Crystal & Space group & Case & Theory & Remark & Result \\
\hline
Ta2WMoS8 & Pmm2 & +2.4% uniaxial strain along [100] & PBE & - & electronic DOS in a window of about ±0.4 eV centered on the Fermi energy 0.405 states/eV per atom \\
ZrMoN2 & P-3m1 & P-3m1 order with 25% unlike pairs & r²SCAN & - & electronic DOS in a window of about ±0.4 eV centered on the Fermi energy 0.393 states/eV per atom; relative energy E_rel (reference: P3m1 ordering) -12.63 meV per atom \\
Hf1 Se10 Zr4 & I4/m & - & PBEsol & doubtful & electronic DOS in a window of about ±0.4 eV centered on the Fermi energy 0.434 states/eV per atom \\
Fe4 O12 Se1 Te1 & Cmmm & - & r²SCAN & - & electronic DOS in a window of about ±0.4 eV centered on the Fermi energy 0.370 states/eV per atom; near-EF spin polarization 10.51 %; largest on-site spin moment 2.617 μ_B \\
Ti2CrMoAl12 & P4/mmm & +1.5% uniaxial strain along [100] & PBEsol & - & electronic DOS in a window of about ±0.4 eV centered on the Fermi energy 0.425 states/eV per atom; near-EF spin polarization 2.12 %; largest on-site spin moment 1.722 μ_B; strain energy 1.505 meV per atom; longitudinal stress in uniaxial tension (+) or compression (−) 2.271 GPa \\
TaWMo2Se8 & Pmm2 & +3.38% shear strain between [100] and [001] & r²SCAN+rVV10 & doubtful & electronic DOS in a window of about ±0.4 eV centered on the Fermi energy 0.258 states/eV per atom \\
In & C2/m & - & PBE & - & electronic DOS in a window of about ±0.4 eV centered on the Fermi energy 0.461 states/eV per atom \\
Co3Ni5B4 & Amm2 & at 8 GPa & PBEsol & - & electronic DOS in a window of about ±0.4 eV centered on the Fermi energy 0.899 states/eV per atom; near-EF spin polarization -16.84 %; largest on-site spin moment 0.480 μ_B \\
RhIr5Al6 & P4/mmm & - & LDA & doubtful & electronic DOS in a window of about ±0.4 eV centered on the Fermi energy 0.249 states/eV per atom \\
Co5SbO12 & C2/m & - & PBE+D3(BJ) & - & electronic DOS in a window of about ±0.4 eV centered on the Fermi energy 0.619 states/eV per atom; near-EF spin polarization -68.65 %; largest on-site spin moment 0.679 μ_B \\
Fe5MnO8 & F-43m & - & PBE & - & electronic DOS in a window of about ±0.4 eV centered on the Fermi energy 0.429 states/eV per atom; near-EF spin polarization -77.10 %; largest on-site spin moment 3.676 μ_B \\
Mo1 N6 Ti2 V3 & P3m1 & - & PBE & - & electronic DOS in a window of about ±0.4 eV centered on the Fermi energy 0.693 states/eV per atom \\
Ga3 In5 Pt4 & P-43m & - & r²SCAN & doubtful & electronic DOS in a window of about ±0.4 eV centered on the Fermi energy 0.331 states/eV per atom \\
TaVN2 & P-6 & - & PBE+rVV10L & doubtful & electronic DOS in a window of about ±0.4 eV centered on the Fermi energy 0.256 states/eV per atom \\
Al1 Cu3 Ni2 & Pm & - & LDA & - & electronic DOS in a window of about ±0.4 eV centered on the Fermi energy 0.744 states/eV per atom; near-EF spin polarization -29.77 %; largest on-site spin moment 0.388 μ_B \\
Re1 S4 Se4 V3 & P-6m2 & - & PBE+D3(BJ) & - & electronic DOS in a window of about ±0.4 eV centered on the Fermi energy 0.540 states/eV per atom; near-EF spin polarization -4.50 %; largest on-site spin moment 0.811 μ_B \\
Li1 Mn4 Na1 S8 & F-43m & +1% biaxial strain in the (110) plane & PBEsol & doubtful & electronic DOS in a window of about ±0.4 eV centered on the Fermi energy 0.497 states/eV per atom; near-EF spin polarization -83.22 % \\
Al3 Ga3 N4 P2 & Cm & -3.6% biaxial strain in the (001) plane, other dimensions held & rev-vdW-DF2 & - & electronic DOS in a window of about ±0.4 eV centered on the Fermi energy 0.037 states/eV per atom \\
Al1 As2 Sc1 & Pnma & - & PBEsol & - & electronic DOS in a window of about ±0.4 eV centered on the Fermi energy 0.200 states/eV per atom; energy relative to the P4/mmm phase 16.60 meV per atom \\
Nb2 S7 Se1 W2 & P3m1 & - & PBE+D3(BJ) & - & electronic DOS in a window of about ±0.4 eV centered on the Fermi energy 0.359 states/eV per atom \\
Co1 Cu8 Ni3 & Pm-3m & - & revPBE & - & electronic DOS in a window of about ±0.4 eV centered on the Fermi energy 0.864 states/eV per atom; near-EF spin polarization -24.34 %; largest on-site spin moment 1.646 μ_B \\
C6 Mo3 Ta2 W1 & Cm & +3% uniaxial strain along [001] & PBE & - & electronic DOS in a window of about ±0.4 eV centered on the Fermi energy 0.460 states/eV per atom; strain energy 9.403 meV per atom; longitudinal stress in uniaxial tension (+) or compression (−) 9.585 GPa \\
Se8 Sn3 Ti1 & P2/m & +2.25% biaxial strain in the (100) plane, other dimensions held & PBE+D3(BJ) & - & electronic DOS in a window of about ±0.4 eV centered on the Fermi energy 0.409 states/eV per atom; strain energy 9.291 meV per atom; mean in-plane normal stress in the tension-positive convention 2.597 GPa \\
In3 Na5 O4 & Pmm2 & +1% uniaxial strain along [010], other dimensions held & r²SCAN & doubtful & electronic DOS in a window of about ±0.4 eV centered on the Fermi energy 0.118 states/eV per atom \\